Computed values

Nb2Mn3Al (P63/mmc) by r²SCAN -> bulk modulus 111 GPa
CdZn2HgS3Se (P1) by GGA-PBEsol -> density 5.627 g/cm³, mean distance to the nearest neighbour 2.393 Å, lattice constant a 7.684 Å, lattice constant b 7.732 Å, lattice constant c 7.992 Å, mean distance from Zn to its 4 nearest neighbours 2.379 Å
Ta3NbP4 (Imm2), (100) surface, 4.9 Å film by HSE -> work function 4.40 eV
Zr4N3 (P-1), P substituting for N (site 1 of 2), 1 in 12 by vdW-DF3-opt1 -> density of states within about 0.4 eV of the Fermi level 0.399 states/eV per atom
CaPbOPo (P4/nmm) by HSE03 (remark: doubtful: it includes the strain energy of another functional's geometry) -> energy of mixing from Pb2OPo and Ca2OPo in the P4/nmm structure 109.9 meV/atom
Sr2ZrAlO6 (Fm-3m), substitutional Ti on the Zr site, 1 out of 4 by HSEsol -> spin polarisation near the Fermi level -87.84 %, largest spin moment on one atom 0.253 μB
Ba5CaMg4 (P4/mmm), (101) surface, 4.2 Å film by BEEF-vdW (remark: doubtful: it includes the strain energy of another functional's geometry) -> surface energy 0.51 J/m2
Zr7As4 (P-1), neutral As self-interstitial, zirconium-rich, 44 atoms/cell by GGA-PBEsol -> defect formation energy 3.85 eV
MgCd2HgTe4 (Pm), substitutional Cu on the Mg site, 1 out of 4 by HSE (remark: doubtful) -> substitution energy 2.50 eV
SrLa4Pt4 (I4/m), (100) face, film thickness 9.5 Å by r²SCAN -> density of states within about 0.2 eV of the Fermi level 0.636 states/eV per atom
Sb4Se3Te3 (Immm) by GGA-PBEsol -> calculated band gap 0.00 eV; vs measured: Sb2Se1.5Te1.5 (alloy): optical gap = 0.09 eV (optical properties)
weberite-type Na2NiGaF7, substitutional Zn on the Na site (site 1 of 2), 1 out of 8 by N12 (remark: not the ground state; doubtful: it includes the strain energy of another functional's geometry) -> substitution energy 2.82 eV
Zr4TaNbSi4 (P4/m) by SevenNet-l3i5 (machine-learned potential) -> transverse speed of sound in a polycrystal 3.175 km/s, elastic Debye temperature 404.1 K
TiTa2NbC4 (P4mm) by PET-OMAD-S (machine-learned potential) -> bulk modulus 287 GPa
Au2AgIn (I-4m2) by GGA-PBEsol -> bulk modulus 128 GPa
TiSnPtS6 (Cm) by HLE17 -> calculated widest gap near the Fermi level 1.020 eV, calculated gap between filled and empty levels 1.020 eV